At the r²SCAN level, Ge$_\text{Si}$ (site 5 of 5) in tetragonal TaW$_4$Si$_{10}$ (space group I4/mmm) (doped with 5% germanium) shows a DOS near E$_F$ (about ±0.4 eV) of 0.164 states/eV per atom.

At the BEEF-vdW level, hexagonal Sr$_5$Ca (space group P$\bar{6}$2m) shows a DOS near E$_F$ (about ±0.4 eV) of 1.638 states/eV per atom.

At the PBEsol level, Cu$_\text{Ag}$ (4-fold site) in tetragonal CaAg$_5$F$_8$ (space group I$\bar{4}$) (1 out of 10) shows a DOS near E$_F$ (about ±0.4 eV) of 0.281 states/eV per atom and a maximum site-projected spin moment of 0.655 Bohr magnetons.

According to r²SCAN, neutral Va$_\text{N}$ (site 4 of 6) in tetragonal ZrTiN$_2$ (space group P4mm) (supercell size: 48 atoms) has a DOS near E$_F$ (about ±0.4 eV) of 0.411 states/eV per atom.

At the r²SCAN level, hexagonal Y$_5$Ge$_3$ (space group P6$_3$/mcm) shows a DOS near E$_F$ (about ±0.4 eV) of 0.519 states/eV per atom.

At the OFR2 level, orthorhombic ZrCu$_6$Ga$_6$ (space group Immm) shows a DOS near E$_F$ (about ±0.4 eV) of 0.254 states/eV per atom.

According to r²SCAN, tetragonal Ta$_4$Pt (space group I4/m) has a DOS near E$_F$ (about ±0.4 eV) of 0.708 states/eV per atom.

According to TASK, TiPd5Si (space group P4/mmm) has a DOS near E$_F$ (about ±0.4 eV) of 0.520 states/eV per atom.